First-principles data

DFT (r2SCAN) predicts that Au2Pd3La in P6/mmm has a bulk modulus K of 134 GPa.